## a shorted capacitor of polar (Pca21) Hf0.5Zr0.5O2 (001) between O-ended RuO2(100) electrodes, 8 cation planes thick, ordered alloy, rutile RuO2 strained to fit the film, abrupt single-domain model, polarization counted from cubic fluorite, with 1 O added for each outermost cation at its top interface
RPBE on r²SCAN+rVV10 geometries results
remark: not checked against measurements; an energy is sensitive to spin
up-polarity energy with respect to down polarity: -0.81 J m⁻²

## FE Hf0.5Zr0.5O2(001) (Pca2_1) between Si-terminated CoSi2(001) plates with no voltage across them, 8 cation planes thick, ordered alloy, fluorite-type CoSi2 strained to fit the film, abrupt single-domain model, polarization counted from cubic fluorite, with 1 O added for each outermost cation at its top interface
PBEsol with a finer k-mesh on r²SCAN+rVV10 geometries results
remark: not checked against measurements; the electrode is strained by up to 5.1%; an electrode reconstructed
up-polarity energy with respect to down polarity: -0.11 J m⁻²